Q: What does HISS give for the (001) surface of TiCo4Ge6 [I-42m] (12.7 Å film)?
A: The computed bandgap energy is 0.00 eV.

Task: estimate the DFT-r2SCAN result for a neutral Pt antisite on the Cu site in Ba3Pt7Cu2 [#166] (36-atom cell, from the pure elements).
Answer: ΔEf 0.04 eV

Task: estimate the HISS result for the (100) surface of Tl2PtCl5Br [#107] (6.9 Å film).
Answer: ionization energy 8.13 eV

Q: What does MACE-MPA-0 (machine-learned potential) give for a sheet of WSeTe [C2/m] (1 layer) (remark: doubtful: it includes the strain energy of another functional's geometry)?
A: The ΔEf is -0.34 eV per atom.

Q: What does DFT-r2SCAN give for Sc4AsPSb2 [#123]?
A: The average volume per atom is 22.6 Å^3/atom.

Task: estimate the rev-vdW-DF2 result for Ta2RuCoNi4 [#65].
Answer: DOS near EF (about ±0.4 eV) 0.656 states/eV per atom

Q: What does DFT-HSE06 give for MgLaIrSi2 [#119]?
A: The computed bandgap energy is 0.00 eV.

Task: estimate the DFT-PBEsol result for the (110) surface of RhPt [#129] (7.7 Å film).
Answer: DOS near EF (about ±0.2 eV) 1.661 states/eV per atom

Task: estimate the DFT (LDA) result for a neutral Sb vacancy (site 1 of 3) in InGa6As4Sb3 [#1] (28-atom cell).
Answer: computed HOMO-LUMO gap 0.000 eV

Task: estimate the DFT-r2SCAN result for B at the Ge position in kesterite copper zinc germanium sulfide [#82] (1 in 4) (remark: doubtful: the moment doesn't fit the electron count, so bands are partly filled on this k-mesh).
Answer: total magnetic moment per cell 0.775 Bohr magnetons and largest single-site spin moment (m_max) 0.094 Bohr magnetons

Q: What does DFT-HSE06 give for Co2Ni3 [#139] (remark: doubtful: the cells may be in different spin or electronic states, so their differences needn't come from the stated change)?
A: The net spin moment is 1.21 μ_B/atom.

Q: What does OFR2 give for CdCu2O3 [P2/m]?
A: The computed bandgap energy is 0.00 eV.

Task: estimate the DFT-PBEsol result for La3MnAlS7 [P63] (remark: not the ground state).
Answer: largest single-site spin moment (m_max) 4.176 Bohr magnetons

Q: What does DFT-HSE06 give for Mo substituting for W in HfW2O8 [P-3m1] (1 in 6) (remark: doubtful: it includes the strain energy of another functional's geometry)?
A: The energy of substitution is 0.42 eV.

Task: estimate the r2SCAN+SOC result for the (0001) surface of Ta2W5 [#166] (19.3 Å film).
Answer: DOS near EF (about ±0.2 eV) 0.556 states/eV per atom

Q: What does DFT-HSE06 give for C at the O position (site 1 of 2) in orthorhombic strontium zirconate [#62] (1 in 24)?
A: The length of lattice vector a is 5.818 Å, the lattice constant b is 8.321 Å, the length of lattice vector c is 5.773 Å, the mean distance between the dopant and its 2 nearest neighbours is 2.261 Å and the change in cell volume per atom is 1.357 %.